{"formula": "AlInI₄", "sg": "P2₁/m", "xc": "r²SCAN with spin–orbit coupling", "energy separation of the spin-split valence bands [meV]": 0.00, "linear-in-k valence-band spin-splitting parameter [eV Å]": 0.00, "spin splitting of the conduction band [meV]": 0.00, "spin-splitting coefficient α_CB [eV Å]": 0.00}